When Sn_C in 4H-SiC [P6_3mc] (4H polytype, hexagonal (h) C site, neutral) is calculated with r²SCAN, the distance of the tin atom from its nominal lattice position is 0.01 angstrom.

We ran r²SCAN on Sn_Ge in rutile GeO2 (neutral) and found that its distance of the tin atom from its nominal lattice position is 0.00 angstrom.

We ran r²SCAN on Sn_As in cubic BAs [F-43m] (charge -1) and found that its distance of the tin atom from its nominal lattice position is 0.00 angstrom.